Calculated properties

PBEsol on HSE06 geometries predicts that Ti<sub>Hf</sub>–Zr<sub>Hf</sub> in monoclinic HfO<sub>2</sub> (space group P2<sub>1</sub>/c) (charge -1, spin 1/2, about C1 symmetry, nucleus: Hf with 7 O at 2.05 to 2.25 Å, 3.41 Å from the atom with the most spin) (remark: hardly checked against measurements for such a metal; the isotropic part lacks core polarization) has an isotropic ¹⁷⁷Hf hyperfine coupling a of 9.54 MHz and an axial ¹⁷⁷Hf hyperfine coupling b (A∥ = a + 2b) of 0.19 MHz.